Calculations on VBa₂OF₆ (Cc) with r2SCAN+U and HSE06 yield a maximum longitudinal piezoelectric coefficient e_33* of 0.82 C/m2, a highest longitudinal piezoelectric charge constant d of 9.5 pC/N, a maximum shear piezoelectric charge constant of 11.5 pC/N, a hydrostatic piezoelectric strain coefficient (magnitude) of 3.0 pC/N, a maximum longitudinal piezoelectric voltage coefficient of 92.8 mV m/N and a maximum piezoelectric coupling k² for the thickness mode of 5.6 %. Calculations on MgCaSrSbP (Cmc2₁) with r2SCAN+rVV10 and r2SCAN yield a maximum longitudinal piezoelectric coefficient e_33* of 0.49 C/m2, a highest longitudinal piezoelectric charge constant d of 10.7 pC/N, a maximum shear piezoelectric charge constant of 18.1 pC/N, a hydrostatic piezoelectric strain coefficient (magnitude) of 3.4 pC/N, a maximum longitudinal piezoelectric voltage coefficient of 79.0 mV m/N and a maximum piezoelectric coupling k² for the thickness mode of 2.8 %. Calculations on zinc blende BeSe (F4̄3m) with r2SCAN yield a maximum longitudinal piezoelectric coefficient e_33* of 0.31 C/m2, a highest longitudinal piezoelectric charge constant d of 2.2 pC/N, a maximum shear piezoelectric charge constant of 3.8 pC/N, a hydrostatic piezoelectric strain coefficient (magnitude) of 0.0 pC/N, a maximum longitudinal piezoelectric voltage coefficient of 32.3 mV m/N and a maximum piezoelectric coupling k² for the thickness mode of 0.8 %. With r2SCAN, we obtain for Sr2ZnZrS5 (Cmc21) a maximum longitudinal piezoelectric coefficient e_33* of 0.46 C/m2, a highest longitudinal piezoelectric charge constant d of 6.5 pC/N, a maximum shear piezoelectric charge constant of 5.3 pC/N, a hydrostatic piezoelectric strain coefficient (magnitude) of 6.2 pC/N, a maximum longitudinal piezoelectric voltage coefficient of 43.3 mV m/N and a maximum piezoelectric coupling k² for the thickness mode of 2.0 %. Calculations on KH4C2PO6 (P21) with r2SCAN yield a maximum longitudinal piezoelectric coefficient e_33* of 0.60 C/m2, a highest longitudinal piezoelectric charge constant d of 13.8 pC/N, a maximum shear piezoelectric charge constant of 15.5 pC/N, a hydrostatic piezoelectric strain coefficient (magnitude) of 8.0 pC/N, a maximum longitudinal piezoelectric voltage coefficient of 231 mV m/N and a maximum piezoelectric coupling k² for the thickness mode of 12.2 %. With r2SCAN+U and HSE06, we obtain for CrAlGaF₆ (C2) a maximum longitudinal piezoelectric coefficient e_33* of 0.43 C/m2, a highest longitudinal piezoelectric charge constant d of 11.7 pC/N, a maximum shear piezoelectric charge constant of 23.8 pC/N, a hydrostatic piezoelectric strain coefficient (magnitude) of 10.4 pC/N, a maximum longitudinal piezoelectric voltage coefficient of 165 mV m/N and a maximum piezoelectric coupling k² for the thickness mode of 4.6 %. Calculations on Y₁₃Gd₃O₂₄ (P1) with r2SCAN and HSE06 yield a maximum longitudinal piezoelectric coefficient e_33* of 0.04 C/m2, a highest longitudinal piezoelectric charge constant d of 0.2 pC/N, a maximum shear piezoelectric charge constant of 0.2 pC/N, a hydrostatic piezoelectric strain coefficient (magnitude) of 0.2 pC/N, a maximum longitudinal piezoelectric voltage coefficient of 1.3 mV m/N and a maximum piezoelectric coupling k² for the thickness mode of 0.0 %. With r2SCAN, we obtain for Sm₃WO₉B (P6₃) a maximum longitudinal piezoelectric coefficient e_33* of 0.70 C/m2, a highest longitudinal piezoelectric charge constant d of 4.2 pC/N, a maximum shear piezoelectric charge constant of 9.1 pC/N, a hydrostatic piezoelectric strain coefficient (magnitude) of 3.2 pC/N, a maximum longitudinal piezoelectric voltage coefficient of 31.0 mV m/N and a maximum piezoelectric coupling k² for the thickness mode of 1.7 %. Calculations on huntite-type NdFe₃B₄O₁₂ with r2SCAN+U and HSE06 yield a maximum longitudinal piezoelectric coefficient e_33* of 1.03 C/m2, a highest longitudinal piezoelectric charge constant d of 11.6 pC/N, a maximum shear piezoelectric charge constant of 26.7 pC/N, a hydrostatic piezoelectric strain coefficient (magnitude) of 0.0 pC/N, a maximum longitudinal piezoelectric voltage coefficient of 77.5 mV m/N and a maximum piezoelectric coupling k² for the thickness mode of 2.6 %. With r2SCAN, we obtain for NbGaO₄ (Pnc2) a maximum longitudinal piezoelectric coefficient e_33* of 1.33 C/m2, a highest longitudinal piezoelectric charge constant d of 11.1 pC/N, a maximum shear piezoelectric charge constant of 28.0 pC/N, a hydrostatic piezoelectric strain coefficient (magnitude) of 0.2 pC/N, a maximum longitudinal piezoelectric voltage coefficient of 45.4 mV m/N and a maximum piezoelectric coupling k² for the thickness mode of 2.4 %. Calculations on AgMgAsO4 (I-4) with r2SCAN yield a maximum longitudinal piezoelectric coefficient e_33* of 0.25 C/m2, a highest longitudinal piezoelectric charge constant d of 7.1 pC/N, a maximum shear piezoelectric charge constant of 15.9 pC/N, a hydrostatic piezoelectric strain coefficient (magnitude) of 0.0 pC/N, a maximum longitudinal piezoelectric voltage coefficient of 123 mV m/N and a maximum piezoelectric coupling k² for the thickness mode of 1.3 %. Calculations on Cu₃POSe₃ (Cm) with r2SCAN yield a maximum longitudinal piezoelectric coefficient e_33* of 0.90 C/m2, a highest longitudinal piezoelectric charge constant d of 11.1 pC/N, a maximum shear piezoelectric charge constant of 12.8 pC/N, a hydrostatic piezoelectric strain coefficient (magnitude) of 8.2 pC/N, a maximum longitudinal piezoelectric voltage coefficient of 111 mV m/N and a maximum piezoelectric coupling k² for the thickness mode of 8.2 %. With r2SCAN, we obtain for Ti₂MgCaO₆ (R3) a maximum longitudinal piezoelectric coefficient e_33* of 0.80 C/m2, a highest longitudinal piezoelectric charge constant d of 4.1 pC/N, a maximum shear piezoelectric charge constant of 7.8 pC/N, a hydrostatic piezoelectric strain coefficient (magnitude) of 3.4 pC/N, a maximum longitudinal piezoelectric voltage coefficient of 31.7 mV m/N and a maximum piezoelectric coupling k² for the thickness mode of 2.5 %. Calculations on BSeF (R3m) with r2SCAN+rVV10 and r2SCAN yield a maximum longitudinal piezoelectric coefficient e_33* of 0.50 C/m2, a highest longitudinal piezoelectric charge constant d of 10.8 pC/N, a maximum shear piezoelectric charge constant of 14.5 pC/N, a hydrostatic piezoelectric strain coefficient (magnitude) of 12.4 pC/N, a maximum longitudinal piezoelectric voltage coefficient of 374 mV m/N and a maximum piezoelectric coupling k² for the thickness mode of 12.3 %. With r2SCAN, we obtain for TaSrAsO₆ (P312) a maximum longitudinal piezoelectric coefficient e_33* of 0.22 C/m2, a highest longitudinal piezoelectric charge constant d of 2.6 pC/N, a maximum shear piezoelectric charge constant of 7.1 pC/N, a hydrostatic piezoelectric strain coefficient (magnitude) of 0.0 pC/N, a maximum longitudinal piezoelectric voltage coefficient of 19.4 mV m/N and a maximum piezoelectric coupling k² for the thickness mode of 0.1 %. Calculations on AuAg₅F₈ (I4̄) with r2SCAN yield a maximum longitudinal piezoelectric coefficient e_33* of 0.20 C/m2, a highest longitudinal piezoelectric charge constant d of 15.3 pC/N, a maximum shear piezoelectric charge constant of 36.0 pC/N, a hydrostatic piezoelectric strain coefficient (magnitude) of 0.0 pC/N, a maximum longitudinal piezoelectric voltage coefficient of 162 mV m/N and a maximum piezoelectric coupling k² for the thickness mode of 0.8 %. Calculations on NbTaLi₂O₆ (R3) with r2SCAN yield a maximum longitudinal piezoelectric coefficient e_33* of 4.55 C/m2, a highest longitudinal piezoelectric charge constant d of 29.1 pC/N, a maximum shear piezoelectric charge constant of 57.9 pC/N, a hydrostatic piezoelectric strain coefficient (magnitude) of 5.4 pC/N, a maximum longitudinal piezoelectric voltage coefficient of 57.5 mV m/N and a maximum piezoelectric coupling k² for the thickness mode of 22.2 %. With r2SCAN+U and HSE06, we obtain for PbNiSe₂O₆ (Cmc2₁) a maximum longitudinal piezoelectric coefficient e_33* of 1.38 C/m2, a highest longitudinal piezoelectric charge constant d of 33.0 pC/N, a maximum shear piezoelectric charge constant of 85.2 pC/N, a hydrostatic piezoelectric strain coefficient (magnitude) of 2.7 pC/N, a maximum longitudinal piezoelectric voltage coefficient of 149 mV m/N and a maximum piezoelectric coupling k² for the thickness mode of 8.2 %. Calculations on Sn₂PdRuNb₂ (I4̄2d) with r2SCAN yield a maximum longitudinal piezoelectric coefficient e_33* of 1.12 C/m2, a highest longitudinal piezoelectric charge constant d of 8.2 pC/N, a maximum shear piezoelectric charge constant of 15.5 pC/N, a hydrostatic piezoelectric strain coefficient (magnitude) of 0.0 pC/N, a maximum longitudinal piezoelectric voltage coefficient of 25.3 mV m/N and a maximum piezoelectric coupling k² for the thickness mode of 1.6 %. Calculations on VFeSbO₆ (P4₂nm) with r2SCAN+U and HSE06 yield a maximum longitudinal piezoelectric coefficient e_33* of 0.35 C/m2, a highest longitudinal piezoelectric charge constant d of 0.7 pC/N, a maximum shear piezoelectric charge constant of 0.4 pC/N, a hydrostatic piezoelectric strain coefficient (magnitude) of 1.0 pC/N, a maximum longitudinal piezoelectric voltage coefficient of 3.8 mV m/N and a maximum piezoelectric coupling k² for the thickness mode of 0.2 %. With r2SCAN, we obtain for chalcopyrite AlAgS₂ a maximum longitudinal piezoelectric coefficient e_33* of 0.32 C/m2, a highest longitudinal piezoelectric charge constant d of 6.3 pC/N, a maximum shear piezoelectric charge constant of 13.8 pC/N, a hydrostatic piezoelectric strain coefficient (magnitude) of 0.0 pC/N, a maximum longitudinal piezoelectric voltage coefficient of 88.8 mV m/N and a maximum piezoelectric coupling k² for the thickness mode of 1.4 %. With r2SCAN+rVV10 and r2SCAN, we obtain for MgSrBaP₂ (Cmc2₁) a maximum longitudinal piezoelectric coefficient e_33* of 0.42 C/m2, a highest longitudinal piezoelectric charge constant d of 9.6 pC/N, a maximum shear piezoelectric charge constant of 19.6 pC/N, a hydrostatic piezoelectric strain coefficient (magnitude) of 2.4 pC/N, a maximum longitudinal piezoelectric voltage coefficient of 70.2 mV m/N and a maximum piezoelectric coupling k² for the thickness mode of 2.0 %. Calculations on Cr4Se3S3 (R3) with r2SCAN and PBEsol+U yield a maximum longitudinal piezoelectric coefficient e_33* of 0.09 C/m2, a highest longitudinal piezoelectric charge constant d of 1.0 pC/N, a maximum shear piezoelectric charge constant of 2.1 pC/N, a hydrostatic piezoelectric strain coefficient (magnitude) of 0.2 pC/N, a maximum longitudinal piezoelectric voltage coefficient of 4.9 mV m/N and a maximum piezoelectric coupling k² for the thickness mode of 0.0 %. With r2SCAN, we obtain for 2H-GeSi a maximum longitudinal piezoelectric coefficient e_33* of 0.02 C/m2, a highest longitudinal piezoelectric charge constant d of 0.1 pC/N, a maximum shear piezoelectric charge constant of 0.2 pC/N, a hydrostatic piezoelectric strain coefficient (magnitude) of 0.0 pC/N, a maximum longitudinal piezoelectric voltage coefficient of 1.2 mV m/N and a maximum piezoelectric coupling k² for the thickness mode of 0.0 %.